Simulation summary

crystal, space group, system, experimental value, functional, remark, result
orthorhombic LaLuO3, -, -, -, MACE-MPA-0 (machine-learned potential), -, E_form -3.74 eV/atom
rammelsbergite (NiAs2), Pnnm, "(010) surface, 14.4 Å film", -, PET-OMat-S (machine-learned potential), -, surface energy σ 0.91 J/m^2
GaBN2, P3m1, "(11-20) surface, 5.7 Å film", -, HSE06@PBE, -, calculated smallest direct gap 3.118 eV
W2MoSi6, C2/m, "(100) face, d_slab = 11.8 Å", -, DFT (PBE), -, density of electronic states g(E) within roughly 0.2 eV on either side of the Fermi level 0.363 states/eV per atom
InAl2P3, P3m1, "Si_Al (site 2 of 2), 1 in every 8 substituted", -, DFT (PBE), "doubtful: the moment doesn't fit the electron count, so bands are partly filled on this k-mesh", total magnetization of the cell 0.553 Bohr magnetons; highest spin moment of any atom 0.067 Bohr magnetons
MgTe, P6422, "neutral Vac_Mg, simulation box of 24 atoms", -, DFT (r2SCAN), "doubtful: the moment doesn't fit the electron count, so bands are partly filled on this k-mesh", total magnetization of the cell 1.422 Bohr magnetons; highest spin moment of any atom 0.153 Bohr magnetons
ordered PtCuTe0.5S1.5, I4/mmm, -, -, DFT (PBE), doubtful: it includes the strain energy of another functional's geometry, E_form 0.03 eV/atom
In5GaSe6, Cm, -, -, HSE06@PBE, -, calculated smallest direct gap 0.904 eV
In5Al2As7, Cm, "neutral Vac_As (site 2 of 7), 42 atoms per supercell, pure elements as reference", -, MS2, doubtful: it includes the strain energy of another functional's geometry, defect formation energy 2.70 eV
Ag3NbTe3S, R3m, -, -, DFT (PBEsol), -, ε(0) 8.0
VCoSi, F-43m, -, -, MACE-MPA-0 (machine-learned potential), -, bulk modulus B 193 GPa
HfGeTi2O8, P3, -, -, hybrid DFT (HSE06), -, calculated widest band gap in the vicinity of the Fermi level 5.177 eV; calculated energy gap between occupied and unoccupied states 5.177 eV
ordered Ga0.5Al0.5BN2, P3m1, "(11-20) face, d_slab = 5.7 Å", -, DFT (PBEsol), -, mean nearest-neighbour (NN) spacing 1.551 Å; film thickness (nucleus to nucleus) 4.777 Å; min. internuclear distance 1.443 Å
galena (PbS), Fm-3m, "(001) face, d_slab = 9.0 Å", PbS (Fm-3m): ionisation energy 5 eV (photoemission threshold), DFT (PBE), -, VBM depth below vacuum 4.51 eV
TiW, P21/m, "(001) face, d_slab = 20.5 Å", -, EAM (force field), -, surface energy σ 1.61 J/m^2
Cd4S3Se, Pmm2, "Al substituting for Cd (next to 4 S), 1 in 16", -, DFT (PBE), doubtful, substitutional energy -0.24 eV